CuLaOSe (P4/nmm), n-type carriers; HSE06+SOC; highest power factor over relaxation time (300 K) 6.9 ×10¹⁰ W/(m K² s); highest power factor over relaxation time (600 K) 32 ×10¹⁰ W/(m K² s); highest power factor over relaxation time (900 K) 66 ×10¹⁰ W/(m K² s)
Y2Mn5Co12 (R-3m); r2SCAN+SOC; orbital moments (spins along c, Y) -0.016 μB; orbital moments (spins along a, Y) -0.011 μB